DFT results

r²SCAN predicts that an O atom (neighbours Zn at 1.93 Å (which has 3 O), In at 2.09 Å (4 O), In at 2.09 Å (5 O); 2.86 Å from the defect) at an O vacancy holding one H (charge +1; as H on metal; the missing O was bonded to 2 In, 1 Ga and 1 Zn; nearest metals Zn at 2.1 Å, Ga at 2.2 Å, In at 2.6 Å, In at 2.7 Å and Ga at 3.3 Å) in a-InGaZnO₄ at a low density of 4.75 g/cm³ (remark: such values missed their lab check; a learned potential made the glass) has a quadrupole coupling C_Q of ¹⁷O of 5.92 MHz and a field-gradient asymmetry η of 0.38.